According to harmonic transition-state theory on rev-vdW-DF2, the reaction Ru(C2H5)Cp(CO)2* → Ru(C2H4)Cp(CO)2* + H* on Ru(0001) precovered with 5.0 C2H5 per nm² (1.59 nm² surface supercell) (remark: this method missed its lab check on clean surfaces' barriers; the layer rearranges into a higher form than its reference, and a lower one may exist; the search may have missed a lower arrangement of the layer; may be too fast, as any rise to the separated fragments isn't counted) has a log10 of the forward rate coefficient in s⁻¹ at 200 °C of 3.1, a log10 of the forward rate coefficient in s⁻¹ at 300 °C of 4.8, a log10 of the forward rate coefficient in s⁻¹ at 400 °C of 6.1 and a log10 γ (reaction probability per gas-phase collision with the surface, no blocking by the layer, 300 °C) of -6.6.
According to harmonic transition-state theory on optB88-vdW//rev-vdW-DF2, the surface reaction MoF2* + H* ⟶ MoF* + HF* on the Mo(111) slab (remark: the same calculation in rev-vdW-DF2 missed its lab check on barriers) has a log10 k_fwd (s⁻¹ per site, unit coverages) at 200 °C of -4.7, a log10 k_fwd (s⁻¹ per site, unit coverages) at 300 °C of -1.5, a log10 k_fwd (s⁻¹ per site, unit coverages) at 400 °C of 0.8 and a log10 of the reverse rate coefficient in s⁻¹ per surface site at 300 °C, for unit coverages of the reacting species of 12.9.
According to harmonic transition-state theory on rev-vdW-DF2, CH3OH(a) → CH2OH(a) + H(a) on NiSi(111)-Ni/Si (remark: this method missed its lab check on barriers) has a log10 of the forward rate coefficient in s⁻¹ at 200 °C of -2.3, a log10 of the forward rate coefficient in s⁻¹ at 300 °C of 0.4, a log10 of the forward rate coefficient in s⁻¹ at 400 °C of 2.3, a log10 of the reverse rate coefficient in s⁻¹ per surface site at 300 °C, for unit coverages of the reacting species of -3.2 and a log10 of the reactive uptake coefficient per gas-surface collision at T = 300 °C of -9.1.
At the harmonic transition-state theory on rev-vdW-DF2 level, the surface reaction SiH2CH3_ads → CH3_ads + SiH2_ads on NbSi2(10-12), Si termination (remark: this method missed its lab check on barriers) shows a log10 of the forward rate coefficient in s⁻¹ at 200 °C of 0.8, a log10 of the forward rate coefficient in s⁻¹ at 300 °C of 2.9, a log10 of the forward rate coefficient in s⁻¹ at 400 °C of 4.4 and a log10 of the reverse rate coefficient in s⁻¹ per surface site at 300 °C, for unit coverages of the reacting species of 2.2.
At the harmonic transition-state theory on rev-vdW-DF2 level, the reaction Ti(CH3CH(CH3)O)2* → Ti(CH3CH(CH3)O)* + CH3CH(CH3)O* on Al-terminated γ-TiAl(110) (remark: this method missed its lab check on barriers) shows a log10 of the forward rate coefficient in s⁻¹ at 200 °C of -0.3, a log10 of the forward rate coefficient in s⁻¹ at 300 °C of 2.1, a log10 of the forward rate coefficient in s⁻¹ at 400 °C of 3.7 and a log10 of the reverse rate coefficient in s⁻¹ per surface site at 300 °C, for unit coverages of the reacting species of 8.8.
According to harmonic transition-state theory on optB88-vdW//rev-vdW-DF2, the reaction Co(CO)4* → Co(CO)3* + CO* on Si-terminated CoSi2(111) precovered with 3.6 CO per nm² (1.12 nm² cell) (remark: the same calculation in rev-vdW-DF2 missed its lab check on clean surfaces' barriers; the barrier may be far too high, as the top wasn't joined to the reactant; no saddle, as the path falls straight to the products; may be too fast, as any rise to the separated fragments isn't counted) has a log10 of the forward rate coefficient in s⁻¹ at 200 °C of 10.8, a log10 of the forward rate coefficient in s⁻¹ at 300 °C of 11.2, a log10 of the forward rate coefficient in s⁻¹ at 400 °C of 11.4 and a log10 γ (reaction probability per gas-phase collision with the surface, no blocking by the layer, 300 °C) of 0.0.
At the harmonic transition-state theory on optB88-vdW//rev-vdW-DF2 level, the breakdown of surface-bound Al(CH3)3 to adsorbed Al(CH3)2 and CH3 fragments on Al-terminated θ-CuAl2(001) already covered by 1.6 × 10¹⁴ acac ligands/cm² (1.83 nm² cell, acac: acetylacetonate) (remark: the same calculation in rev-vdW-DF2 missed its lab check on clean surfaces' barriers; the surface itself rearranges; may be too fast, as any rise to the separated fragments isn't counted) shows a log10 of the forward rate coefficient in s⁻¹ at 200 °C of 6.3, a log10 of the forward rate coefficient in s⁻¹ at 300 °C of 7.3 and a log10 of the forward rate coefficient in s⁻¹ at 400 °C of 8.0.
According to harmonic transition-state theory on rev-vdW-DF2, HCl* → Cl* + H* on the Si-terminated PtSi(011) surface (b < a < c setting) (remark: this method missed its lab check on barriers) has a log10 of the forward rate coefficient in s⁻¹ at 200 °C of 10.7, a log10 of the forward rate coefficient in s⁻¹ at 300 °C of 10.9, a log10 of the forward rate coefficient in s⁻¹ at 400 °C of 11.0, a log10 of the reverse rate coefficient in s⁻¹ per surface site at 300 °C, for unit coverages of the reacting species of -4.6 and a log10 of the reactive uptake coefficient per gas-surface collision at T = 300 °C of -1.2.
At the harmonic transition-state theory on rev-vdW-DF2 level, SiHCl2(a) → SiCl2(a) + H(a) on the Si-terminated (112) face of the tetragonal polymorph of WSi2 (remark: this method missed its lab check on barriers) shows a log10 of the forward rate coefficient in s⁻¹ at 200 °C of 6.8, a log10 of the forward rate coefficient in s⁻¹ at 300 °C of 7.7, a log10 of the forward rate coefficient in s⁻¹ at 400 °C of 8.4 and a log10 of the reverse rate coefficient in s⁻¹ per surface site at 300 °C, for unit coverages of the reacting species of 5.1.
At the harmonic transition-state theory on r2SCAN+rVV10//rev-vdW-DF2 level, conversion of the ring species cyclo[C(O)CHCHCHCHCHCHCH]* to cyclo[C(O)CCHCHCHCHCHCH]* with release of H* onto Cu(111) (remark: the same calculation in rev-vdW-DF2 missed its lab check on barriers) shows a log10 of the forward rate coefficient in s⁻¹ at 200 °C of -0.6, a log10 of the forward rate coefficient in s⁻¹ at 300 °C of 1.9, a log10 of the forward rate coefficient in s⁻¹ at 400 °C of 3.6 and a log10 of the reverse rate coefficient in s⁻¹ per surface site at 300 °C, for unit coverages of the reacting species of 7.7.
According to harmonic transition-state theory on r2SCAN+rVV10//rev-vdW-DF2, the reaction Al(N(CH3)2)(EtCp)* → Al(N(CH3)2)* + (EtCp)* on Al-terminated RuAl(100) (remark: the same calculation in rev-vdW-DF2 missed its lab check on barriers) has a log10 of the forward rate coefficient in s⁻¹ at 200 °C of 5.1, a log10 of the forward rate coefficient in s⁻¹ at 300 °C of 6.4, a log10 of the forward rate coefficient in s⁻¹ at 400 °C of 7.3 and a log10 of the reverse rate coefficient in s⁻¹ per surface site at 300 °C, for unit coverages of the reacting species of 9.4.
According to harmonic transition-state theory on RPBE//rev-vdW-DF2, CH3C(CH2)CH3(a) → CH3C(CH2)CH2(a) + H(a) on the Si-terminated (112) face of the tetragonal polymorph of MoSi2 has a log10 of the forward rate coefficient in s⁻¹ at 200 °C of 9.5, a log10 of the forward rate coefficient in s⁻¹ at 300 °C of 10.3, a log10 of the forward rate coefficient in s⁻¹ at 400 °C of 10.8, a log10 of the reverse rate coefficient in s⁻¹ per surface site at 300 °C, for unit coverages of the reacting species of 8.2 and a log10 of the reactive uptake coefficient per gas-surface collision at T = 300 °C of -6.2.
According to harmonic transition-state theory on RPBE//rev-vdW-DF2, the reaction acac* → CH3C(CH)O* + CH3CO* on Ir(111) (acac: acetylacetonate) has a log10 of the forward rate coefficient in s⁻¹ at 200 °C of 9.5, a log10 of the forward rate coefficient in s⁻¹ at 300 °C of 10.1, a log10 of the forward rate coefficient in s⁻¹ at 400 °C of 10.5 and a log10 of the reverse rate coefficient in s⁻¹ per surface site at 300 °C, for unit coverages of the reacting species of 0.3.
At the harmonic transition-state theory on optB88-vdW//rev-vdW-DF2 level, the decomposition of the HI adsorbate to H and I adatoms on mixed Al/Co-terminated CoAl(110) (remark: the same calculation in rev-vdW-DF2 missed its lab check on barriers; the saddle is mainly another motion than the bond's breaking) shows a log10 of the forward rate coefficient in s⁻¹ at 200 °C of 12.1, a log10 of the forward rate coefficient in s⁻¹ at 300 °C of 12.1, a log10 of the forward rate coefficient in s⁻¹ at 400 °C of 12.2, a log10 of the reverse rate coefficient in s⁻¹ per surface site at 300 °C, for unit coverages of the reacting species of -6.6 and a log10 of the reactive uptake coefficient per gas-surface collision at T = 300 °C of 0.0.
According to harmonic transition-state theory on r2SCAN+rVV10//rev-vdW-DF2, the reaction Rh(acac)3* → Rh(CH3C(O)CHC(CH2)O)(acac)2* + H* on Rh(111) precovered with 5.1 O per nm² (1.57 nm² cell, acac: acetylacetonate) (remark: the same calculation in rev-vdW-DF2 missed its lab check on clean surfaces' barriers; the slab's lower magnetic state isn't used; may be too fast, as any rise to the separated fragments isn't counted) has a log10 of the forward rate coefficient in s⁻¹ at 200 °C of 11.1, a log10 of the forward rate coefficient in s⁻¹ at 300 °C of 11.4 and a log10 of the forward rate coefficient in s⁻¹ at 400 °C of 11.7.
At the harmonic transition-state theory on r2SCAN+rVV10//rev-vdW-DF2 level, MoO(OH)Cl* → Mo(OH)Cl* + O* on the Mo/N-terminated β-Mo2N(001) surface (remark: the same calculation in rev-vdW-DF2 missed its lab check on barriers) shows a log10 of the forward rate coefficient in s⁻¹ at 200 °C of -1.5, a log10 of the forward rate coefficient in s⁻¹ at 300 °C of 0.9, a log10 of the forward rate coefficient in s⁻¹ at 400 °C of 2.7 and a log10 of the reverse rate coefficient in s⁻¹ per surface site at 300 °C, for unit coverages of the reacting species of 8.3.
According to harmonic transition-state theory on optB88-vdW//rev-vdW-DF2, Ta(NH)Cl3* decomposition to TaCl3* and NH* over the N-terminated (10-11) facet of epsilon-TaN (remark: the same calculation in rev-vdW-DF2 missed its lab check on barriers; the saddle has no imaginary mode on a rigid slab; the barrier may be too low, as DFT didn't follow the whole path) has a log10 of the forward rate coefficient in s⁻¹ at 200 °C of 5.9, a log10 of the forward rate coefficient in s⁻¹ at 300 °C of 7.1, a log10 of the forward rate coefficient in s⁻¹ at 400 °C of 8.0 and a log10 of the reverse rate coefficient in s⁻¹ per surface site at 300 °C, for unit coverages of the reacting species of 5.9.
At the harmonic transition-state theory on optB88-vdW//rev-vdW-DF2 level, dissociation of adsorbed SiF2I into SiFI* and F* on Si-terminated C54 TiSi2(111) (remark: the same calculation in rev-vdW-DF2 missed its lab check on barriers) shows a log10 of the forward rate coefficient in s⁻¹ at 200 °C of 7.2, a log10 of the forward rate coefficient in s⁻¹ at 300 °C of 8.2, a log10 of the forward rate coefficient in s⁻¹ at 400 °C of 8.8 and a log10 of the reverse rate coefficient in s⁻¹ per surface site at 300 °C, for unit coverages of the reacting species of 11.2.
According to harmonic transition-state theory on r2SCAN+rVV10//rev-vdW-DF2, the reaction Zr(N(CH3)2)4* → Zr(CH3NCH2)(N(CH3)2)3* + H* on Si-terminated ZrSi2(021) (axes c < a < b) (remark: the same calculation in rev-vdW-DF2 missed its lab check on barriers) has a log10 of the forward rate coefficient in s⁻¹ at 200 °C of 3.7, a log10 of the forward rate coefficient in s⁻¹ at 300 °C of 5.2, a log10 of the forward rate coefficient in s⁻¹ at 400 °C of 6.2, a log10 of the reverse rate coefficient in s⁻¹ per surface site at 300 °C, for unit coverages of the reacting species of -3.7 and a log10 of the reactive uptake coefficient per gas-surface collision at T = 300 °C of 0.0.
At the harmonic transition-state theory on r2SCAN+rVV10//rev-vdW-DF2 level, the surface reaction CH3C(O)CHC(CH2)O* + O* ⟶ CH2C(O)CHC(CH2)O* + OH* on the Co(0001) slab (remark: the same calculation in rev-vdW-DF2 missed its lab check on barriers; the barrier may be too low, as DFT didn't follow the whole path) shows a log10 k_fwd (s⁻¹ per site, unit coverages) at 200 °C of 3.2, a log10 k_fwd (s⁻¹ per site, unit coverages) at 300 °C of 4.8, a log10 k_fwd (s⁻¹ per site, unit coverages) at 400 °C of 6.0 and a log10 of the reverse rate coefficient in s⁻¹ per surface site at 300 °C, for unit coverages of the reacting species of 3.3.
According to harmonic transition-state theory on optB88-vdW//rev-vdW-DF2, CH3C(CH2)NC(CH3)N(a) → CH3C(CH)NC(CH3)N(a) + H(a) on NiAl(110)-Al/Ni (remark: the same calculation in rev-vdW-DF2 missed its lab check on barriers) has a log10 of the forward rate coefficient in s⁻¹ at 200 °C of 4.2, a log10 of the forward rate coefficient in s⁻¹ at 300 °C of 5.5, a log10 of the forward rate coefficient in s⁻¹ at 400 °C of 6.5 and a log10 of the reverse rate coefficient in s⁻¹ per surface site at 300 °C, for unit coverages of the reacting species of 6.7.
According to harmonic transition-state theory on RPBE//rev-vdW-DF2, SiH3N(C(CH3)(NCH(CH3)2))(CH(CH3)2)* decomposition to SiH3* and iPr-amd* on CoSi(100) with Co/Si termination (iPr-amd: N,N'-diisopropylacetamidinate) (remark: a lower path, on which other bonds change too, may exist; it probably has a faster way to split) has a log10 of the forward rate coefficient in s⁻¹ at 200 °C of -5.8, a log10 of the forward rate coefficient in s⁻¹ at 300 °C of -2.6, a log10 of the forward rate coefficient in s⁻¹ at 400 °C of -0.4, a log10 of the reverse rate coefficient in s⁻¹ per surface site at 300 °C, for unit coverages of the reacting species of -10.0 and a log10 of the reactive uptake coefficient per gas-surface collision at T = 300 °C of -21.1.
At the harmonic transition-state theory on optB88-vdW//rev-vdW-DF2 level, the elementary step SiHCl2* + * → SiCl2* + H* on TaSi2(10-12) with Si termination (remark: the same calculation in rev-vdW-DF2 missed its lab check on barriers) shows a log10 of the forward rate coefficient in s⁻¹ at 200 °C of 11.4, a log10 of the forward rate coefficient in s⁻¹ at 300 °C of 11.7, a log10 of the forward rate coefficient in s⁻¹ at 400 °C of 11.9 and a log10 of the reverse rate coefficient in s⁻¹ per surface site at 300 °C, for unit coverages of the reacting species of 10.5.
According to harmonic transition-state theory on RPBE//rev-vdW-DF2, RhI_ad → Rh_ad + I_ad on RhAl (110) (Al/Rh termination) has a log10 of the forward rate coefficient in s⁻¹ at 200 °C of 9.1, a log10 of the forward rate coefficient in s⁻¹ at 300 °C of 9.6, a log10 of the forward rate coefficient in s⁻¹ at 400 °C of 10.0 and a log10 of the reverse rate coefficient in s⁻¹ per surface site at 300 °C, for unit coverages of the reacting species of 9.9.